Simulation summary

CuRu4Ti3 (R-3m, no. 166); GGA-PBEsol; softest optical mode frequency at q = 0 (negative if unstable): 131.0 cm-1; ρ_ab (phonon-limited, 300 K): 30.45 uOhm cm; ρ_c (phonon-limited, 300 K): 35.95 uOhm cm; λ_ep: 0.487; electronic mean free path at T = 300 K: 5.310 nm
ZnN6 (P21/c), -0.75% uniaxial strain along [010]; rVV10; softest optical mode frequency at q = 0 (negative if unstable): 32.18 cm-1
HfO6ScTa (P4_2nm, no. 102); GGA-PBEsol; softest optical mode frequency at q = 0 (negative if unstable): 61.20 cm-1; average high-frequency dielectric constant: 5.138; directionally averaged long-wavelength refractive index: 2.267; double refraction (n_e − n_o): 0.129
Mg2Cd3Se5 (I-4m2), +1% biaxial strain in the (001) plane, other dimensions held; r²SCAN; softest optical mode frequency at q = 0 (negative if unstable): 37.90 cm-1; average high-frequency dielectric constant: 5.434; directionally averaged long-wavelength refractive index: 2.331
wurtzite cadmium(II) oxide, biaxially strained by +4.5% in the (10-10) plane, cell otherwise fixed; DFT-LDA; softest optical mode frequency at q = 0 (negative if unstable): 59.52 cm-1
GaLaPt2 (R-3m, no. 166); GGA-PBEsol; softest optical mode frequency at q = 0 (negative if unstable): 89.55 cm-1; ρ_ab (phonon-limited, 300 K): 15.00 uOhm cm; ρ_c (phonon-limited, 300 K): 31.97 uOhm cm; λ_ep: 0.476; electronic mean free path at T = 300 K: 7.254 nm
Cd4HgTe6Zn (P3m1, no. 156); HSE; softest optical mode frequency at q = 0 (negative if unstable): 18.37 cm-1
CSiSn (Imm2, no. 44), (001) biaxial strain, ε = +2.4%; GGA-PBEsol; softest optical mode frequency at q = 0 (negative if unstable): 86.84 cm-1
V2Ir3Ga (P4/mmm); GGA-PBEsol; softest optical mode frequency at q = 0 (negative if unstable): 68.26 cm-1
AlMg3O6Sc (R3m, no. 160); GGA-PBEsol; softest optical mode frequency at q = 0 (negative if unstable): 78.16 cm-1; average high-frequency dielectric constant: 3.429; directionally averaged long-wavelength refractive index: 1.852; double refraction (n_e − n_o): -0.089
Cs2GeCl5I (I4mm); BEEF-vdW; softest optical mode frequency at q = 0 (negative if unstable): 35.37 cm-1
CdCu4Sc (F-43m, no. 216); PET-MAD-S 1.6 (machine-learned potential); softest optical mode frequency at q = 0 (negative if unstable): 117.8 cm-1
Cl2Cs2I2Sn (I4/mmm, no. 139), (100) biaxial strain, ε = +1.6%; r²SCAN; softest optical mode frequency at q = 0 (negative if unstable): -92.06 cm-1
B2CoN2NiY2 (P-4m2, no. 115); GGA-PBEsol; softest optical mode frequency at q = 0 (negative if unstable): 152.2 cm-1; ρ_ab (phonon-limited, 300 K): 23.38 uOhm cm; ρ_c (phonon-limited, 300 K): 17.36 uOhm cm; λ_ep: 0.433; electronic mean free path at T = 300 K: 8.009 nm
Li6AgAuO2 (P-6m2); SevenNet-0 (machine-learned potential); softest optical mode frequency at q = 0 (negative if unstable): -64.71 cm-1
GaPbV4 (P4/mmm, no. 123); HSE; softest optical mode frequency at q = 0 (negative if unstable): 99.12 cm-1
ordered PtS0.5Se0.5 (P-4m2, no. 115), -3% [110] uniaxial strain; PET-OMAD-S (machine-learned potential); softest optical mode frequency at q = 0 (negative if unstable): 94.11 cm-1
CaF2-type platinum dialuminide, uniaxial [111] strain of +2.4%, laterally clamped; GGA-PBEsol; softest optical mode frequency at q = 0 (negative if unstable): 220.5 cm-1
SrRuIrS6 (P312); GGA-PBEsol; softest optical mode frequency at q = 0 (negative if unstable): -80.69 cm-1
GaY (Cmcm, no. 63), using the YSi cell parameters; r²SCAN; softest optical mode frequency at q = 0 (negative if unstable): 103.6 cm-1
alpha-tin (Fd-3m, no. 227), (110) biaxial strain, ε = +1%; PET-OMat-S (machine-learned potential); softest optical mode frequency at q = 0 (negative if unstable): 173.6 cm-1
Ca2HgSSe2 (Cmc2_1, no. 36); GGA-PBEsol; softest optical mode frequency at q = 0 (negative if unstable): 31.46 cm-1; average high-frequency dielectric constant: 5.845; directionally averaged long-wavelength refractive index: 2.418
tetragonal lanthanum fluoride selenide; PET-MAD-S 1.6 (machine-learned potential); softest optical mode frequency at q = 0 (negative if unstable): 72.13 cm-1; mean κ_lat (T = 300 K): 3.593 W/mK; 300 K lattice thermal conductivity (LTC) transverse to the c axis: 3.901 W/mK; κ_ph ∥ c at 300 K: 2.977 W/mK; direction-averaged lattice contribution to the thermal conductivity at 300 K with every element isotopically pure: 3.621 W/mK
Ni2W3 (C2/m, no. 12); HSE; softest optical mode frequency at q = 0 (negative if unstable): 93.45 cm-1